Calculated properties

gaseous HfCp2⁺, doublet, cation of: bis(cyclopentadienyl)hafnium by ωB97X-D3(BJ) -> energy of zero-point vibrations 4.617 eV